DFT results

| formula | system | method | remark | result |
|---|---|---|---|---|
| gas-phase reaction PdCp(allyl) + HF → Pd(allyl)F + CpH | - | r²SCAN-D4//PBE0-D3(BJ) | not checked against measurements | reaction enthalpy ΔHr at T = 298 K 95.6 kJ mol⁻¹ |
| gaseous TaCl2 | - | PBE0-D3(BJ) | a ground state's spin is unsure | ΔE(BS doublet − quartet) 25.8 kJ mol⁻¹ |
| amorphous In-Ga-Zn-O (In:Ga:Zn = 2:3:1) | Ga atom (bonded to 4 O at 1.83 to 1.85 Å), defect-free quenched configuration #2 | HSE06 on r²SCAN geometries | such values missed their lab check; a learned potential made the glass | ⁷¹Ga QCC (C_Q) -7.6 MHz |
| gas-phase dissociative electron attachment e⁻ + InMe2(CH2SiMe3) → InMe(CH2SiMe3) + CH3⁻ | - | r²SCAN-D4//ωB97X-D3(BJ) | not checked against measurements | 0 K thermochemical limit for the reaction 2.54 eV |